Computed values

When Br_Se-substituted γ-InSe (R3m) at an Br fraction of 3.12% on the Se site, 5.3×10²⁰ cm⁻³ (bulk layered crystal, periodic array of neutral dopants, site beside 3 In (in its layer's upper half, along z), at the undoped r2SCAN+rVV10 lattice, a competing form, site symmetry m) is calculated with r²SCAN+rVV10 (remark: not checked against measurements), the energy above the most stable configuration (3m site symmetry) is 0.02 eV, the avg. NN bond length at the Br atom is 2.958 angstrom, the shortest bond length around Br is 2.727 angstrom, the longest bond length around Br is 3.420 angstrom, the displacement of the Br atom from its ideal lattice site is 0.21 angstrom and the magnetic moment per dopant atom is 1 μ_B.